Task: estimate the r²SCAN result for Y2MgAl2 (space group Cmmm).
Answer: density of states at the Fermi level 0.70 per eV per atom

Task: estimate the r²SCAN result for Nd(OH)Se (space group P21/m).
Answer: formation energy -2.15 eV atom⁻¹